Computed values

| Formula | Symmetry | Method | Result | measured |
|---|---|---|---|---|
| Ba12Lu5Bi9O42 | C2/m, no. 12 | r²SCANh | net magnetization 0.00 μB/atom | - |
| CuFeSc2O5 | P-6m2, no. 187 | r²SCAN+U | highest magnetic moment on any atom 3.79 μB; magnetisation μ0M 0.00 T; energy of the lowest non-ferromagnetic order relative to the ferromagnetic state -236 meV per magnetic atom | - |
| NiAl3O6 | R3, no. 146 | r²SCAN | modulus of rigidity (G) 134 GPa; Young's modulus 340 GPa | - |
| Ga2SnVO4 | C2/m, no. 12 | r²SCAN+U+rVV10 | heat of formation -1.84 eV per atom | - |
| Fe4N | P63/mmc | r²SCAN | net magnetization 2.25 μB/atom | Fe4N (γ', Pm-3m): saturation moment per atom 1.76 μB (low temperature) |
| ordered Hf0.5Zr1.5C | P4_332, no. 212 | r²SCAN | net magnetization 0.00 μB/atom | - |
| CoFe3V2O10 | P1, no. 1 | r²SCAN+U | bulk modulus 167 GPa | - |
| LaNbV2Se5 | P4/nbm, no. 125 | r²SCAN+rVV10 | heat of formation -1.03 eV per atom | - |